DFT results

formula & system & method & remark & result \\
\hline
amorphous In-Zn mixed oxide with a molar In-to-Zn ratio of 1:3 & pristine, quenched model 3 & LAK ΔSCF on r2SCAN geometries & such values missed their lab check; a learned potential made the glass & change in mean BE(O 1s) − mean BE(In 3d) vs. crystalline In$_{2}$O$_{3}$ 0.00 eV; change in mean BE(O 1s) − mean BE(Zn 2p) vs. crystalline ZnO -0.49 eV \\
amorphous In-Ga-Zn oxide (In:Ga:Zn = 3:2:1) & defect-free, quenched sample 2 & HSE06 ΔSCF on r2SCAN geometries & such values missed their lab check; a learned potential made the glass & change in mean BE(O 1s) − mean BE(In 3d) vs. crystalline In$_{2}$O$_{3}$ -0.04 eV; Δ[E$_{B}$(O 1s) − E$_{B}$(Ga 2p)] (mean binding energies, relative to crystalline β-Ga$_{2}$O$_{3}$) -0.37 eV; change in mean BE(O 1s) − mean BE(Zn 2p) vs. crystalline ZnO -0.37 eV \\
amorphous InGaZnO4 of low density (5.53 g/cm³) & defect-free, quenched sample 4 & LAK ΔSCF on r2SCAN geometries & such values missed their lab check; a learned potential made the glass & change in mean BE(O 1s) − mean BE(In 3d) vs. crystalline In$_{2}$O$_{3}$ 0.22 eV; Δ[E$_{B}$(O 1s) − E$_{B}$(Ga 2p)] (mean binding energies, relative to crystalline β-Ga$_{2}$O$_{3}$) -0.27 eV; change in mean BE(O 1s) − mean BE(Zn 2p) vs. crystalline ZnO -0.32 eV \\
amorphous InGaZnO_x (In/Ga/Zn molar ratio 5/1/3) & pristine, quenched model 2 & HSE06 ΔSCF on r2SCAN geometries & such values missed their lab check; a learned potential made the glass & change in mean BE(O 1s) − mean BE(In 3d) vs. crystalline In$_{2}$O$_{3}$ -0.03 eV; Δ[E$_{B}$(O 1s) − E$_{B}$(Ga 2p)] (mean binding energies, relative to crystalline β-Ga$_{2}$O$_{3}$) -0.42 eV; change in mean BE(O 1s) − mean BE(Zn 2p) vs. crystalline ZnO -0.55 eV \\
amorphous In-Ga oxide (In:Ga = 1:1) & defect-free, quenched sample 3 & LAK ΔSCF on r2SCAN geometries & such values missed their lab check; a learned potential made the glass & change in mean BE(O 1s) − mean BE(In 3d) vs. crystalline In$_{2}$O$_{3}$ 0.01 eV; Δ[E$_{B}$(O 1s) − E$_{B}$(Ga 2p)] (mean binding energies, relative to crystalline β-Ga$_{2}$O$_{3}$) -0.17 eV \\
amorphous In-Ga-Zn oxide (In:Ga:Zn = 1:3:6) & defect-free, quenched sample 1 & r2SCAN ΔSCF & such values missed their lab check; a learned potential made the glass & change in mean BE(O 1s) − mean BE(In 3d) vs. crystalline In$_{2}$O$_{3}$ 0.07 eV; Δ[E$_{B}$(O 1s) − E$_{B}$(Ga 2p)] (mean binding energies, relative to crystalline β-Ga$_{2}$O$_{3}$) -0.23 eV; change in mean BE(O 1s) − mean BE(Zn 2p) vs. crystalline ZnO -0.22 eV \\
amorphous In-Ga mixed oxide with a molar In-to-Ga ratio of 3:1 & pristine, quenched model 2 & r2SCAN ΔSCF & such values missed their lab check; a learned potential made the glass & change in mean BE(O 1s) − mean BE(In 3d) vs. crystalline In$_{2}$O$_{3}$ -0.01 eV; Δ[E$_{B}$(O 1s) − E$_{B}$(Ga 2p)] (mean binding energies, relative to crystalline β-Ga$_{2}$O$_{3}$) -0.47 eV \\
amorphous InGaZnO_x (In/Ga/Zn molar ratio 3/1/1) & pristine, quenched model 2 & r2SCAN ΔSCF & such values missed their lab check; a learned potential made the glass & change in mean BE(O 1s) − mean BE(In 3d) vs. crystalline In$_{2}$O$_{3}$ -0.08 eV; Δ[E$_{B}$(O 1s) − E$_{B}$(Ga 2p)] (mean binding energies, relative to crystalline β-Ga$_{2}$O$_{3}$) -0.43 eV; change in mean BE(O 1s) − mean BE(Zn 2p) vs. crystalline ZnO -0.51 eV \\